compound & symmetry & case & method & density of states within about 0.2 eV of the Fermi level [states/eV per atom] \\
\hline
Ni2Ge & P4/nmm & +2% biaxial strain in the (001) plane & LDA (VWN) & 0.301 \\